DFT results

We ran PBE on the (10-10) facet of TaN (No. 194) (slab thickness = 5.1 Å) and found that its DOS within ~0.2 eV of E<sub>F</sub> is 0.613 states/eV per atom.

When the (11-20) facet of ZrVWC<sub>2</sub> (No. 160) (slab thickness = 4.6 Å) is calculated with PBEsol, the DOS within ~0.2 eV of E<sub>F</sub> is 0.546 states/eV per atom.

We ran r²SCAN on the (001) facet of WTiO<sub>4</sub> (No. 14) (slab thickness = 7.5 Å) and found that its DOS within ~0.2 eV of E<sub>F</sub> is 0.402 states/eV per atom.

We ran PBEsol on the (010) facet of LiBi<sub>2</sub> (No. 63) (slab thickness = 7.6 Å) and found that its DOS within ~0.2 eV of E<sub>F</sub> is 0.474 states/eV per atom.